Simulation summary

r²SCAN+SOC predicts that AlCu₃Ga₄La₂ (P-4m2) has a density of states within about 0.4 eV of the Fermi level of 0.440 states/eV per atom.
DFT (r2SCAN) gives C₅Hf₃NSc₂Y (P1) a density of states within about 0.4 eV of the Fermi level of 0.378 states/eV per atom and an energy of mixing from YSc2Hf3N6 and YSc2Hf3C6 in the C2/m structure of -41.85 meV/atom.
AM05 gives a substitutional B impurity at the C site (next to 4 Nb) in C₅Nb₂Si₂Zr (P3m1) (1 in 20) a density of states within about 0.4 eV of the Fermi level of 0.294 states/eV per atom.
r²SCAN+D3(BJ)-ATM gives a neutral Sb-on-Ga antisite (3-fold site) in Ga2B5P6Sb (R3m) (42-atom cell, from the pure elements) a formation energy of 3.33 eV.
hybrid DFT (HSE06) gives Ca substituting for Ba in Ba3W2O9 (R-3c) (1 in 6) a lattice constant a of 10.11 Å, a lattice constant c of 14.19 Å and a change in volume per atom of -0.486 %.
HISS predicts that a (001) film of Ir2In5 (about 11 Å thick, with La for the outermost In) has a density of states within about 0.2 eV of the Fermi level of 0.264 states/eV per atom.
hybrid DFT (HSE06) predicts that the (11-20) surface of BiC₂InNb₄ (P-6m2) (6.5 Å film) has a density of states within about 0.2 eV of the Fermi level of 0.475 states/eV per atom.
BEEF-vdW gives a substitutional Ga impurity at the Al site (11-fold site) in Al₅MgPt (P4/mmm) (1 in 20) a density of states within about 0.4 eV of the Fermi level of 0.334 states/eV per atom.